Relaxed structures from a DFT study of these cases:
- Sn on Zn's site with added H near the interface of amorphous Al2O3 on ZnO(11-20)
- Sn on Zn's site near the interface of amorphous Al2O3 on ZnO(11-20)

They can include metastable forms and reference structures, such as a clean host or a free molecule. Learned potentials proposed many of the starting structures, and made any amorphous part.

A periodic cell (Al50HO139SnZn63, charge +3), relaxed in r2SCAN:
254
Lattice="11.2082 0 0 0 10.4233 0 0 0 24.4161" pbc="T T T"
Zn 7.541 2.706 0.235
O 3.922 7.169 0.504
O 9.651 1.773 0.559
Zn 3.815 5.166 0.604
O 7.545 10.064 0.605
Zn 9.533 10.237 0.595
O 7.535 4.61 0.689
O 3.767 2.106 0.82
Zn 1.839 2.629 0.751
O 1.843 4.638 0.764
O 9.434 7.312 0.844
Zn 1.988 7.939 0.798
Zn 7.599 7.963 0.846
O 1.99 9.839 0.793
Zn 3.736 0.1 0.927
Zn 9.273 5.282 0.958
O 6.693 2.089 2.192
Zn 10.313 2.538 2.242
Zn 6.613 5.2 2.24
Zn 4.795 7.804 2.249
Zn 6.7 0.14 2.308
O 4.701 4.655 2.282
O 4.854 9.794 2.332
O 10.362 9.79 2.345
Zn 1.009 10.42 2.328
O 1.008 1.983 2.355
Zn 4.854 2.689 2.381
O 10.38 4.534 2.377
O 1.092 7.185 2.428
O 6.646 7.197 2.36
Zn 10.452 7.833 2.432
Zn 1.01 5.231 2.481
Zn 7.578 2.625 3.846
O 3.866 1.963 3.932
O 9.437 1.965 3.918
Zn 1.987 2.569 3.947
O 7.546 4.595 3.926
Zn 3.843 5.224 3.948
O 3.872 7.201 3.903
O 7.58 9.787 3.909
Zn 3.87 10.402 3.927
Zn 9.443 10.413 3.948
O 1.996 4.547 4.017
Zn 9.42 5.17 3.989
O 9.448 7.15 3.991
Zn 2.011 7.838 4.013
Zn 7.583 7.801 3.963
O 1.995 9.807 3.978
O 6.665 1.956 5.516
Zn 4.804 2.594 5.525
Zn 10.376 2.563 5.525
Zn 6.649 5.184 5.543
Zn 4.798 7.777 5.531
Zn 6.668 10.402 5.524
O 1.039 1.939 5.573
O 10.388 4.539 5.599
O 4.773 4.569 5.583
Zn 1.041 5.175 5.606
O 1.054 7.154 5.614
O 6.656 7.161 5.599
Zn 10.389 7.775 5.579
O 4.804 9.755 5.551
O 10.376 9.757 5.589
Zn 1.027 10.39 5.559
Zn 7.597 2.551 7.125
Zn 3.824 10.4 7.072
O 3.856 1.939 7.158
O 9.459 1.916 7.18
Zn 1.981 2.568 7.15
O 1.99 4.536 7.232
O 7.584 4.527 7.173
Zn 9.457 5.145 7.207
Zn 3.851 5.159 7.204
O 3.859 7.143 7.181
O 9.454 7.125 7.204
Zn 1.991 7.764 7.203
Zn 7.596 7.761 7.194
O 1.981 9.748 7.208
O 7.576 9.74 7.171
Zn 9.443 10.365 7.195
Zn 4.849 2.591 8.696
Zn 0.966 10.387 8.73
O 1.058 1.923 8.807
O 6.677 1.9 8.796
Zn 10.378 2.529 8.78
O 10.402 4.5 8.845
Zn 1.057 5.13 8.833
Zn 6.666 5.159 8.764
O 1.05 7.118 8.846
Zn 4.812 7.651 8.781
Zn 10.387 7.75 8.781
O 4.763 9.714 8.759
Zn 6.735 10.351 8.799
O 4.784 4.539 8.88
O 6.683 7.141 8.871
O 10.36 9.729 8.87
O 3.89 1.833 10.315
Zn 2.043 2.606 10.329
O 9.461 1.847 10.435
Zn 7.638 2.563 10.381
O 7.594 4.517 10.367
O 3.895 7.091 10.449
O 9.484 7.093 10.407
Zn 2.019 7.62 10.414
O 1.945 9.683 10.394
O 7.597 9.714 10.437
Sn 3.831 10.295 10.424
O 2.038 4.555 10.484
Zn 9.47 5.107 10.457
Zn 7.614 7.741 10.483
Zn 9.463 10.279 10.539
Zn 3.954 5.063 10.587
H 5.535 1.835 11.25
O 6.318 1.845 11.846
O 4.962 9.526 11.779
O 1.191 1.824 11.98
Zn 10.484 2.435 11.956
O 10.529 4.405 12.046
Zn 10.412 7.655 12.009
Zn 6.746 5.06 12.056
Zn 4.864 7.605 12.11
Zn 1.139 5.167 12.154
O 1.169 7.205 12.209
O 10.404 9.622 12.233
Zn 1.039 10.269 12.199
Zn 6.706 10.254 12.174
O 4.848 4.617 12.339
O 6.737 7.058 12.266
O 8.075 4.168 13.117
O 9.253 6.597 13.222
O 2.598 9.5 13.17
Zn 5.173 2.77 13.297
O 7.952 9.32 13.311
O 3.567 1.662 13.436
Al 2.054 2.524 13.407
O 2.388 4.268 13.423
O 9.388 1.582 13.517
O 3.693 6.877 13.504
Al 2.232 7.831 13.53
Al 9.734 4.931 13.607
Al 7.824 7.575 13.612
Al 3.871 5.148 13.891
Al 9.54 9.922 13.964
Al 8.229 2.801 14.133
Al 3.707 0.063 14.174
O 0.592 2.874 14.324
O 0.181 5.53 14.369
O 5.393 10.203 14.43
O 0.011 0.15 14.574
O 6.75 2.104 14.77
Al 10.611 1.78 14.873
O 4.849 4.06 14.916
O 9.857 8.36 14.935
O 9.444 3.714 15.11
Al 11.075 7.075 15.144
O 1.337 8.079 15.07
Al 6.777 0.288 15.345
Al 1.325 4.303 15.294
O 7.468 7.279 15.33
O 8.569 0.114 15.511
O 2.615 0.192 15.659
O 2.85 5.491 15.676
Al 1.041 9.756 15.752
O 2.44 2.919 15.959
Al 6.088 3.224 16.068
O 6.888 4.829 16.251
O 4.979 7.753 16.305
Al 8.892 7.672 16.364
Al 6.262 6.488 16.464
O 10.261 1.79 16.593
Al 3.632 4.057 16.612
O 10.3 6.62 16.654
Al 10.04 3.532 16.823
Al 3.179 1.464 16.923
O 0.384 4.383 16.852
O 6.352 0.079 17.034
O 4.683 2.572 16.981
Al 3.504 6.771 16.973
Al 9.476 0.143 17.105
O 11.169 9.729 17.212
O 7.332 2.732 17.332
O 4.691 5.44 17.443
Al 5.068 9.127 17.648
O 1.799 6.808 17.708
O 8.745 8.844 17.652
O 3.935 0.024 17.866
Al 7.508 4.561 17.91
O 7.342 6.641 17.919
Al 0.225 5.926 17.983
Al 7.054 1.249 18.231
O 9.274 4.436 18.155
O 2.131 1.516 18.439
O 3.953 7.856 18.443
O 2.96 4.028 18.46
O 8.719 0.767 18.602
Al 7.64 8.141 18.876
Al 11.16 9.025 18.881
Al 1.419 3.046 19.043
Al 4.573 4.561 19.041
O 10.719 7.299 19.121
O 6.192 9.145 19.134
Al 2.863 0.112 19.248
O 6.317 4.2 19.213
Al 2.42 7.643 19.162
O 1.68 9.216 19.306
O 10.932 2.426 19.351
O 0.56 4.761 19.406
Al 10.046 3.967 19.77
O 6.326 1.495 19.909
Al 9.731 1.286 20.077
O 10.418 9.966 20.163
O 8.692 2.812 20.274
Al 7.019 3.149 20.528
O 2.16 6.675 20.515
O 8.176 7.747 20.481
Al 5.766 10.282 20.468
O 4.109 4.796 20.716
Al 9.816 6.994 20.666
O 3.965 10.304 20.667
O 1.905 3.083 20.798
Al 2.226 4.881 20.763
O 9.561 5.25 20.913
O 6.859 4.416 21.774
O 11.045 7.716 21.764
O 6.678 9.665 21.841
O 10.149 1.186 21.933
Al 10.894 9.936 21.948
O 1.406 0.193 21.964
Al 5.254 5.106 22.066
O 5.445 6.865 22.111
Al 7.102 7.799 22.118
Al 1.685 1.999 22.155
Al 1.585 7.163 22.182
Al 3.155 10.137 22.349
O 1.778 5.323 22.41
Al 8.68 4.967 22.513
O 2.93 8.304 22.541
O 3.323 1.592 22.692
O 8.504 6.819 22.747
O 8.782 3.306 23.051
Al 10.122 2.279 23.339
O 0.684 2.758 23.439
Al 4.578 7.935 23.409
O 10.158 9.268 23.444
O 4.587 4.192 23.451
O 6.135 1.592 23.615
O 10.276 5.342 23.621
Al 10.197 7.418 23.577
O 4.528 9.825 23.576
Al 6.367 10.178 23.61
Al 4.563 2.415 23.656
Al 0.81 5.157 23.831
O 6.39 8.245 23.8
O 0.84 7.044 23.935

A periodic cell (Al50HO139SnZn63, charge +2, net moment 1 μB), relaxed in r2SCAN:
254
Lattice="11.2082 0 0 0 10.4233 0 0 0 24.4161" pbc="T T T"
Zn 7.542 2.714 0.243
O 3.922 7.176 0.5
O 9.655 1.779 0.557
Zn 3.815 5.175 0.606
O 7.547 10.075 0.594
Zn 9.536 10.244 0.595
O 7.535 4.63 0.665
O 3.771 2.112 0.816
Zn 1.845 2.639 0.752
O 1.845 4.645 0.757
O 9.438 7.322 0.842
Zn 1.989 7.947 0.798
Zn 7.602 7.976 0.846
O 1.987 9.849 0.773
Zn 3.732 0.107 0.931
Zn 9.273 5.293 0.964
O 6.705 2.101 2.171
Zn 10.323 2.543 2.243
Zn 6.619 5.208 2.232
Zn 1.015 0 2.325
Zn 6.705 0.15 2.305
O 1.015 1.987 2.348
O 4.708 4.661 2.274
Zn 4.8 7.811 2.254
O 4.859 9.802 2.321
O 10.366 9.796 2.335
Zn 4.863 2.696 2.38
O 10.385 4.54 2.368
O 1.099 7.193 2.422
O 6.652 7.205 2.352
Zn 10.458 7.841 2.437
Zn 1.014 5.24 2.482
Zn 7.585 2.628 3.842
O 3.876 1.965 3.919
O 9.444 1.968 3.907
Zn 1.997 2.571 3.948
O 7.552 4.599 3.909
Zn 3.851 5.226 3.95
O 3.879 7.203 3.897
O 7.585 9.79 3.893
Zn 3.877 10.404 3.93
Zn 9.449 10.416 3.949
O 2.003 4.549 4.005
Zn 9.426 5.172 3.992
O 9.454 7.152 3.984
Zn 2.019 7.839 4.018
Zn 7.589 7.804 3.964
O 2.001 9.808 3.96
O 6.674 1.952 5.496
Zn 4.811 2.587 5.528
Zn 10.387 2.559 5.524
Zn 6.657 5.181 5.54
Zn 4.803 7.774 5.539
O 4.811 9.752 5.538
Zn 6.675 10.396 5.523
O 1.049 1.935 5.561
O 10.396 4.535 5.587
O 4.782 4.563 5.57
Zn 1.052 5.169 5.608
O 1.062 7.148 5.605
O 6.664 7.157 5.588
Zn 10.397 7.771 5.584
O 10.386 9.752 5.571
Zn 1.04 10.385 5.559
O 3.868 1.927 7.147
Zn 7.604 2.541 7.117
Zn 3.839 10.382 7.084
O 9.469 1.909 7.165
Zn 1.993 2.551 7.152
O 1.998 4.521 7.222
O 7.595 4.519 7.159
Zn 3.861 5.146 7.204
Zn 9.468 5.136 7.205
O 3.867 7.129 7.175
O 9.463 7.115 7.199
Zn 1.999 7.753 7.208
Zn 7.601 7.753 7.195
O 1.988 9.735 7.193
O 7.591 9.732 7.154
Zn 9.457 10.356 7.189
Zn 4.854 2.575 8.7
O 4.794 9.692 8.743
Zn 0.985 10.366 8.738
O 1.065 1.909 8.8
O 6.691 1.89 8.778
Zn 10.388 2.512 8.772
O 10.409 4.485 8.838
Zn 1.068 5.112 8.831
Zn 6.674 5.145 8.756
O 1.058 7.096 8.842
Zn 4.814 7.641 8.79
Zn 10.399 7.738 8.783
Zn 6.74 10.337 8.788
O 4.796 4.529 8.868
O 6.692 7.124 8.863
O 10.366 9.716 8.855
O 3.925 1.867 10.34
Zn 2.065 2.586 10.318
O 9.462 1.837 10.426
Zn 7.637 2.55 10.367
O 7.599 4.506 10.366
Zn 9.477 5.094 10.447
O 9.491 7.079 10.409
Zn 2.034 7.614 10.412
O 1.913 9.654 10.407
O 7.614 9.697 10.426
Sn 3.828 10.299 10.407
O 2.038 4.54 10.486
O 3.906 7.055 10.455
Zn 7.617 7.724 10.474
Zn 9.478 10.268 10.526
Zn 3.96 5.037 10.579
H 5.543 1.829 11.255
O 4.955 9.53 11.799
O 6.33 1.842 11.85
Zn 10.482 2.429 11.942
O 1.183 1.824 11.975
Zn 6.742 5.057 12.043
Zn 10.421 7.655 12.001
O 10.524 4.4 12.053
Zn 1.139 5.162 12.141
Zn 4.862 7.613 12.107
Zn 6.712 10.241 12.137
O 1.169 7.192 12.223
O 10.389 9.619 12.246
Zn 1.038 10.259 12.173
O 6.743 7.051 12.274
O 4.849 4.601 12.353
O 8.067 4.185 13.134
O 2.576 9.5 13.199
Zn 5.16 2.76 13.285
O 9.268 6.61 13.252
O 7.929 9.331 13.335
Al 2.041 2.526 13.391
O 2.381 4.27 13.436
O 9.377 1.583 13.517
O 3.553 1.669 13.466
O 3.697 6.875 13.516
Al 2.231 7.825 13.537
Al 9.731 4.931 13.608
Al 7.82 7.579 13.616
Al 3.872 5.144 13.886
Al 9.531 9.934 13.96
Al 8.216 2.8 14.125
Al 3.686 0.064 14.187
O 0.596 2.867 14.338
O 0.171 5.517 14.382
O 5.36 10.201 14.483
O 11.201 0.16 14.587
O 6.741 2.106 14.774
Al 10.597 1.79 14.878
O 4.832 4.062 14.938
O 9.854 8.381 14.946
O 9.44 3.697 15.112
Al 11.056 7.072 15.125
O 1.323 8.071 15.077
Al 6.767 0.285 15.346
Al 1.322 4.3 15.3
O 7.468 7.285 15.342
O 8.559 0.124 15.523
O 2.595 0.194 15.681
O 2.839 5.495 15.69
Al 1.026 9.753 15.748
O 2.429 2.926 15.994
Al 6.081 3.225 16.071
O 6.881 4.833 16.255
O 4.977 7.752 16.312
Al 8.897 7.694 16.358
Al 6.259 6.492 16.468
O 10.258 1.794 16.606
Al 3.633 4.064 16.61
O 10.291 6.626 16.65
Al 10.028 3.534 16.826
Al 3.169 1.471 16.93
O 0.372 4.384 16.861
O 6.353 0.082 17.044
O 4.68 2.581 17.002
Al 3.495 6.772 16.973
Al 9.472 0.151 17.107
O 11.157 9.73 17.219
O 7.329 2.739 17.338
O 4.682 5.444 17.455
Al 5.063 9.134 17.644
O 1.788 6.811 17.714
O 8.732 8.843 17.661
O 3.935 0.034 17.875
Al 7.498 4.572 17.916
O 7.319 6.629 17.941
Al 0.215 5.929 17.978
Al 7.05 1.256 18.232
O 9.264 4.441 18.16
O 3.94 7.869 18.439
O 2.125 1.519 18.453
O 2.947 4.04 18.482
O 8.715 0.77 18.608
Al 7.627 8.135 18.878
Al 11.151 9.028 18.882
Al 1.411 3.052 19.042
Al 4.567 4.559 19.045
O 10.71 7.302 19.123
O 6.181 9.14 19.139
O 6.31 4.199 19.221
Al 2.41 7.648 19.16
Al 2.858 0.114 19.252
O 1.67 9.221 19.314
O 10.926 2.432 19.357
O 0.549 4.769 19.411
Al 10.04 3.973 19.773
O 6.323 1.497 19.913
Al 9.726 1.29 20.079
O 10.413 9.97 20.168
O 8.687 2.815 20.279
Al 7.015 3.151 20.533
O 2.162 6.681 20.515
O 8.171 7.75 20.485
Al 5.76 10.283 20.466
O 4.108 4.8 20.721
Al 9.81 6.996 20.668
O 3.96 10.307 20.672
O 1.897 3.088 20.799
Al 2.222 4.885 20.752
O 9.551 5.254 20.918
O 6.857 4.42 21.778
O 11.042 7.717 21.763
O 6.677 9.67 21.839
O 10.148 1.192 21.935
Al 10.892 9.943 21.948
O 1.403 0.2 21.965
Al 5.252 5.112 22.067
O 5.444 6.871 22.111
Al 7.101 7.806 22.119
Al 1.682 2.006 22.155
Al 1.584 7.165 22.18
O 1.772 5.326 22.403
Al 3.151 10.143 22.353
Al 8.674 4.972 22.523
O 2.928 8.309 22.539
O 3.32 1.599 22.691
O 8.503 6.826 22.748
O 8.781 3.309 23.05
Al 10.122 2.285 23.34
O 0.682 2.767 23.437
Al 4.577 7.943 23.409
O 10.157 9.273 23.441
O 4.585 4.199 23.45
O 6.134 1.6 23.602
O 10.275 5.348 23.62
Al 10.198 7.423 23.577
O 4.528 9.831 23.573
Al 6.366 10.187 23.606
Al 4.563 2.421 23.654
Al 0.809 5.16 23.827
O 6.389 8.252 23.799
O 0.842 7.048 23.933

A periodic cell (Al50HO139SnZn63, charge +1), relaxed in r2SCAN:
254
Lattice="11.2082 0 0 0 10.4233 0 0 0 24.4161" pbc="T T T"
Zn 7.527 2.702 0.248
O 3.934 7.166 0.514
O 9.639 1.737 0.584
Zn 3.817 5.166 0.621
O 7.55 10.058 0.599
Zn 9.539 10.204 0.59
O 7.537 4.614 0.696
O 3.77 2.087 0.844
Zn 1.85 2.622 0.779
O 1.856 4.629 0.757
O 9.457 7.287 0.843
Zn 1.988 7.926 0.774
Zn 7.624 7.944 0.828
O 1.986 9.826 0.792
Zn 3.732 0.082 0.932
Zn 9.29 5.257 0.936
O 6.706 2.092 2.177
Zn 10.325 2.53 2.236
Zn 6.624 5.214 2.245
Zn 6.712 0.14 2.3
O 4.716 4.659 2.291
Zn 4.811 7.813 2.253
O 4.862 9.802 2.335
O 10.368 9.775 2.341
Zn 1.014 10.409 2.336
O 1.015 1.971 2.371
Zn 4.87 2.695 2.386
O 10.392 4.526 2.367
O 1.111 7.187 2.424
O 6.664 7.21 2.355
Zn 10.467 7.822 2.43
Zn 1.017 5.236 2.465
Zn 7.597 2.635 3.832
O 3.887 1.974 3.934
O 9.451 1.967 3.905
Zn 2.012 2.581 3.944
O 7.564 4.605 3.917
Zn 3.855 5.244 3.949
O 3.892 7.218 3.907
O 7.589 9.798 3.899
Zn 3.879 10.413 3.938
Zn 9.456 10.415 3.947
O 2.01 4.558 3.996
Zn 9.438 5.174 3.984
O 9.464 7.153 3.989
Zn 2.027 7.843 4.016
Zn 7.602 7.814 3.963
O 2.008 9.81 3.971
O 6.681 1.973 5.484
Zn 4.823 2.612 5.53
Zn 10.424 2.566 5.499
Zn 6.668 5.206 5.538
Zn 4.816 7.81 5.545
Zn 6.68 10.417 5.526
O 1.081 1.94 5.554
O 10.412 4.543 5.581
O 4.794 4.587 5.561
Zn 1.064 5.181 5.602
O 1.075 7.158 5.607
O 6.673 7.18 5.588
Zn 10.409 7.779 5.586
O 4.812 9.786 5.552
O 10.394 9.757 5.566
Zn 1.048 10.389 5.573
O 9.492 1.91 7.112
Zn 2.03 2.557 7.144
Zn 7.653 2.572 7.075
O 7.615 4.549 7.147
Zn 3.851 10.394 7.124
O 3.917 1.958 7.18
O 2.028 4.527 7.196
Zn 3.869 5.219 7.179
Zn 9.49 5.156 7.203
O 9.471 7.13 7.199
O 3.889 7.194 7.187
Zn 2.004 7.762 7.224
Zn 7.613 7.781 7.198
O 1.997 9.742 7.19
O 7.587 9.753 7.15
Zn 9.46 10.358 7.192
Zn 4.982 2.669 8.629
O 1.032 1.886 8.715
O 6.807 1.912 8.739
Zn 10.393 2.522 8.72
O 10.417 4.491 8.83
O 4.832 4.601 8.788
Zn 1.097 5.06 8.833
Zn 6.709 5.208 8.753
O 1.074 7.035 8.824
Zn 10.433 7.724 8.794
Zn 4.807 7.764 8.831
O 10.368 9.698 8.824
O 4.77 9.788 8.788
Zn 1.006 10.326 8.781
Zn 6.715 10.349 8.798
O 6.689 7.18 8.859
Zn 2.037 2.427 10.283
Zn 7.761 2.562 10.341
O 7.634 4.521 10.338
Sn 3.694 0.22 10.38
O 9.553 1.813 10.372
O 2.063 4.397 10.445
O 3.913 7.029 10.424
O 9.515 7.086 10.415
Zn 2.048 7.592 10.414
O 1.83 9.517 10.401
O 7.642 9.714 10.395
Zn 3.959 5.035 10.506
Zn 9.513 5.106 10.471
Zn 7.645 7.754 10.472
Zn 9.512 10.241 10.526
O 4.815 2.219 10.596
H 5.751 1.999 10.741
O 4.918 9.674 11.633
Zn 10.512 2.408 11.927
O 1.171 1.793 11.981
Zn 6.8 5.128 12.031
Zn 4.838 7.773 12.032
O 6.872 1.86 12.117
O 10.522 4.372 12.064
Zn 1.146 5.122 12.144
Zn 10.438 7.616 12.055
Zn 1.08 10.208 12.132
Zn 6.7 10.251 12.111
O 4.899 4.637 12.242
O 1.191 7.149 12.239
O 6.719 7.111 12.241
O 10.429 9.593 12.217
Zn 5.026 2.689 12.655
O 8.034 4.166 13.14
O 9.223 6.542 13.215
O 2.606 9.499 13.209
O 2.46 4.234 13.31
O 7.977 9.328 13.271
O 9.373 1.538 13.422
O 3.577 1.678 13.434
Al 2.044 2.517 13.374
O 3.749 6.891 13.431
Al 7.857 2.48 13.479
Al 2.269 7.818 13.54
Al 7.841 7.593 13.575
Al 9.684 4.855 13.653
Al 3.927 5.147 13.758
Al 9.575 9.965 13.916
Al 3.707 0.081 14.192
O 0.661 2.857 14.374
O 0.216 5.525 14.365
O 5.368 10.118 14.463
O 11.159 0.266 14.597
O 6.808 2.002 14.806
Al 10.461 1.951 14.847
O 4.89 4.107 14.848
O 9.961 8.37 14.828
O 9.541 3.671 15.054
Al 11.149 7.068 15.137
O 1.381 8.12 15.089
Al 6.767 0.247 15.345
O 7.538 7.359 15.333
Al 1.293 4.308 15.36
O 8.56 10.415 15.527
O 2.844 5.527 15.584
O 2.594 0.282 15.667
Al 1.011 9.837 15.709
Al 6.181 3.205 15.96
O 2.437 3.027 16.101
Al 3.802 4.098 16.318
O 6.842 4.868 16.252
O 4.99 7.7 16.317
Al 8.998 7.84 16.268
Al 6.35 6.558 16.421
O 10.182 1.822 16.605
O 10.305 6.686 16.632
Al 9.941 3.572 16.79
O 4.709 2.617 16.93
O 0.305 4.405 16.863
O 6.335 0.06 17.045
Al 3.175 1.539 16.957
Al 3.472 6.728 16.959
Al 9.467 0.208 17.097
O 11.138 9.754 17.2
O 7.313 2.756 17.342
O 4.514 5.336 17.492
Al 5.037 9.123 17.642
O 1.757 6.764 17.689
O 8.744 8.814 17.691
O 3.926 0.053 17.875
Al 7.416 4.592 17.927
Al 0.17 5.907 17.981
O 7.209 6.6 18.003
Al 7.02 1.264 18.215
O 9.181 4.45 18.152
O 3.883 7.878 18.395
O 2.133 1.558 18.491
O 8.673 0.751 18.615
O 2.788 4.122 18.93
Al 7.609 8.105 18.879
Al 11.11 9.031 18.858
Al 1.319 3.039 19.141
Al 4.499 4.506 19.088
O 10.704 7.304 19.119
Al 2.36 7.615 19.129
O 6.154 9.109 19.142
Al 2.832 0.105 19.241
O 6.257 4.173 19.236
O 1.639 9.208 19.298
O 10.856 2.386 19.362
O 0.385 4.745 19.396
Al 9.966 3.954 19.748
O 6.283 1.479 19.905
Al 9.68 1.264 20.095
O 10.388 9.951 20.18
O 8.64 2.783 20.31
Al 6.969 3.135 20.528
O 2.182 6.627 20.488
O 8.17 7.739 20.497
Al 5.738 10.261 20.455
Al 9.811 6.963 20.645
Al 2.328 4.794 20.71
O 3.934 10.287 20.673
O 4.194 4.735 20.826
O 1.737 3.042 20.912
O 9.483 5.237 20.909
O 6.881 4.386 21.81
O 11.041 7.658 21.762
O 6.657 9.656 21.838
O 1.385 0.144 22.015
O 10.134 1.162 21.967
Al 10.876 9.91 21.953
Al 5.297 5.086 22.137
O 5.465 6.846 22.144
Al 1.607 7.104 22.144
Al 7.109 7.789 22.12
Al 1.637 1.947 22.226
O 1.827 5.284 22.388
Al 3.142 10.106 22.352
Al 8.654 4.944 22.509
O 2.939 8.268 22.535
O 3.299 1.568 22.725
O 8.484 6.794 22.781
O 8.787 3.3 23.103
Al 10.109 2.253 23.371
Al 4.582 7.921 23.411
O 10.151 9.224 23.442
O 0.665 2.724 23.519
O 4.629 4.171 23.522
O 6.123 1.575 23.62
O 10.297 5.327 23.602
Al 10.213 7.37 23.56
O 4.519 9.807 23.581
Al 6.361 10.165 23.608
Al 4.552 2.393 23.674
Al 0.838 5.12 23.794
O 6.394 8.248 23.808
O 0.864 7.009 23.917
